First-principles data

Compound; Space group; System; Functional; Remark; Result
Cs₂NaCrI₆; P-3m1, no. 164; -; GGA-PBEsol; -; "directionally averaged hole effective mass (harmonic mean) 0.983 m_e; largest single-site spin moment (m_max) 2.989 μ_B"
ordered KAu₂As₀.₅P₀.₅; P1, no. 1; -; r²SCAN; -; directionally averaged hole effective mass (harmonic mean) 0.191 m_e
MgSnCl₆; R-3, no. 148; -; GGA-PBEsol; -; "directionally averaged hole effective mass (harmonic mean) 0.951 m_e; isotropic shear modulus μ (Hill approximation) 18.82 GPa; Young's modulus (Voigt–Reuss–Hill average) 45.81 GPa; elastic tensor component C11 45.12 GPa; elastic tensor component C12 8.86 GPa"
RbTe; Pbam, no. 55; +2.4% uniaxial strain along [100], other dimensions held; GGA-PBEsol; -; "directionally averaged hole effective mass (harmonic mean) 0.569 m_e; E_strained − E_unstrained 1.321 meV per atom; axial stress under uniaxial loading (tensile positive) 0.468 GPa"
PbGe₂Se₂Te; P3m1, no. 156; -; rMS-RPBEl; doubtful; directionally averaged hole effective mass (harmonic mean) 0.142 m_e
C10H8N2; P21/c; -; rVV10; doubtful; directionally averaged hole effective mass (harmonic mean) 3.947 m_e
Tl₃SeO₄F; I4/mcm, no. 140; -; WC; -; directionally averaged hole effective mass (harmonic mean) 0.869 m_e
C₆H₂F₄O₂; P2₁/c, no. 14; +2% biaxial strain in the (010) plane; LDA; doubtful; directionally averaged hole effective mass (harmonic mean) 7.586 m_e
CsY₂TlTe₄; P-6m2, no. 187; +2.4% biaxial strain in the (0001) plane; GGA-PBEsol; -; "directionally averaged hole effective mass (harmonic mean) 0.536 m_e; E_strained − E_unstrained 6.387 meV per atom; mean in-plane stress σ∥ (positive = tensile) 1.228 GPa"
LiCd₂GaS₄; I-4, no. 82; +4.5% biaxial strain in the (001) plane; mBEEF; -; directionally averaged hole effective mass (harmonic mean) 0.601 m_e
Pb₂HFBr₂; P-4m2, no. 115; -; MS2; -; directionally averaged hole effective mass (harmonic mean) 0.531 m_e
tetragonal strontium zirconate; -; at 12 GPa; r²SCAN; doubtful; directionally averaged hole effective mass (harmonic mean) 0.799 m_e
thortveitite-type indium germanate; -; -; PBEsol+D3(BJ); -; directionally averaged hole effective mass (harmonic mean) 1.238 m_e
CaAs₂O₄; I4/mmm, no. 139; -; r²SCAN; -; directionally averaged hole effective mass (harmonic mean) 0.540 m_e
B₄SbAsP₂; Pm, no. 6; +4.5% shear strain between [010] and [001]; r²SCAN; -; "directionally averaged hole effective mass (harmonic mean) 0.314 m_e; E_strained − E_unstrained 9.482 meV per atom; shear component of the stress tensor 4.949 GPa"
BaAl₂Hf₂O₈; P-3, no. 147; on the lattice of BaAl2Ti2O8; r²SCAN; -; "directionally averaged hole effective mass (harmonic mean) 4.076 m_e; isotropic shear modulus μ (Hill approximation) 19.35 GPa; Young's modulus (Voigt–Reuss–Hill average) 54.75 GPa; elastic tensor component C11 142.1 GPa; elastic tensor component C12 96.32 GPa"